Computed values

According to r2SCAN, Sr4IrAg (C2/c) has a formation energy of -0.20 eV per atom.
At the r2SCAN level, BaRh4Se8 (No. 12) shows a 5p-projected electron count per Ba site in the occupied bands of 6.0, a centroid of the occupied Ba 5p PDOS (E_VBM = 0) of -13.66 eV, a 4d-projected electron count per Rh site in the occupied bands of 7.9, a centroid of the occupied Rh 4d PDOS (E_VBM = 0) of -2.69 eV, a 4p-projected electron count per Se site in the occupied bands of 4.4 and a centroid of the occupied Se 4p PDOS (E_VBM = 0) of -3.42 eV.
At the r2SCAN level, Ir4PdIn5 (No. 123) shows a DOS at the Fermi level of 0.30 per eV per atom.
According to r2SCAN, BaAg8Zn4 (No. 139) has a 5p-projected electron count per Ba site in the occupied bands of 6.0, an occupied Ba 5p band centre relative to EF of -13.58 eV, a 4d-projected electron count per Ag site in the occupied bands of 9.9, an occupied Ag 4d band centre relative to EF of -5.00 eV, a 3d-projected electron count per Zn site in the occupied bands of 10 and an occupied Zn 3d band centre relative to EF of -7.64 eV.
At the r2SCAN+U level, YCd2NpO6 (No. 146) shows a shortest Np–O distance of 2.16 Å, a shortest Cd–O distance of 2.22 Å and a shortest Y–O distance of 2.23 Å.
At the r2SCAN level, Zr2Zn2InGa (No. 187) shows a spectral position of the reflectivity minimum of 480 nm and a minimum reflectance of the dip of 43 %.
According to r2SCAN, V12Rh3Si (Pmmm) has a shear modulus of 113 GPa, an E of 290 GPa, a Poisson coefficient of 0.29, a mass per unit volume of 7.44 g/cc, a bulk modulus of 227 GPa and a universal anisotropy of 0.19.
At the r2SCAN level, Sr3Ir7Zn2 (No. 166) shows a plasma energy of 2.54 eV, an RMS Fermi velocity of 2.58 ×10⁵ m/s, a ρ0 × λ of 22.4 ×10⁻¹⁶ Ω m², a lowest plasma frequency ωp of 0.98 eV, a plasma frequency along the direction where it is highest of 3.03 eV and a product of resistivity and electron mean free path along the most favourable axis of 16.0 ×10⁻¹⁶ Ω m².
At the r2SCAN level, CsBeMnS3 (Cmcm) shows an average electron effective mass of 1.50 m_0.
According to r2SCAN+rVV10, Cs2CuVSe4 (No. 70) has a principal EFG component Vzz at the Se site of -7.21 ×10²¹ V/m² and a (Vxx − Vyy)/Vzz at the Se site of 0.77.
At the r2SCAN level, Zr4PdAg (No. 123) shows an average Bader charge of Pd of -1.53 e and an average Bader charge of Ag of -1.18 e.
At the r2SCAN level, CsAg3F6 (P1) shows a hole mass 20° off [10−1] of 1.4 m_0 and a hole effective mass mh* at 20° from the b* axis of 2.1 m_0.